Simulation summary

At the N12 level, tetragonal AgIn4 (#87) shows an E_f of 0.0 eV/atom.